DFT results

Task: estimate the HISS result for Al_Ga–Zn_Ga in gallium nitride (GaN) (net spin 1 μB at charge 0 and 0 μB at charge -1) (remark: such barriers missed their lab check, and real ones can be far lower).
Answer: classical capture barrier from the configuration-coordinate curves (electron capture at charge 0) 1.51 eV

Task: estimate the LC-ωPBE-D3(BJ)/SMD//B3LYP-D4 result for Si–N bond cleavage in the silicon nitride cluster model SiH(OH)2-NHSiH3 by HF with HCl in aqueous solution (3 further explicit waters, etchant at 1 mol/L, its parts already together, associative path) (remark: this method missed its lab check; ωB97M-V's Si-N barriers are far below those from measured etch rates).
Answer: Gibbs energy barrier at 25 °C (largest rise from the reactants or any minimum reached first) 27.0 kJ/mol and log10 of the Eyring rate per bond in s⁻¹ (25 °C, 1 mol/L of preassociated etchant) 8.1